Computed values

Crystal & Case & Method & Remark & Result \\
\hline
amorphous InGaZnO4 quenched at 270 K/ps & O atom (neighbours Ga at 1.87 Å (which has 4 O), Ga at 1.88 Å (4 O), In at 2.20 Å (6 O)), defect-free, melt-quenched sample 2, broadened by 1 eV, energy scale aligned to the experimental peak of ZnO & r2SCAN with half a core hole & such values missed their lab check; a learned potential made the glass & onset of the O K-edge absorption (where the cross-section reaches 0.25 Mb) 532.51 eV; centroid of the O K-edge absorption (over 528 to 548 eV) 538.78 eV; peak energy of the O K-edge absorption (1st of 2 peaks) 537.9 eV; peak energy of the O K-edge absorption (2nd of 2 peaks) 546.7 eV \\
a-SiO2 with an areal fluorine density of 4.1×10¹⁴ cm⁻² & ligand transfer F* + Hhfac → hfac* + HF, which hands hfac to a top Si atom (originally bonded to 3 O and 1 F), 1.45 nm² slab cell & ωB97M-V//r2SCAN+rVV10 & r2SCAN+rVV10 missed its lab check on barriers; a lower path may exist; one patch of a glass that a learned potential made & activation barrier (from the adsorbed state) 1.63 eV; transition-state energy (relative to the separated reactants) 0.95 eV; reverse barrier (from the adsorbed products) 0.59 eV; overall barrier (largest rise from any state to a later one, desorption included) 1.63 eV \\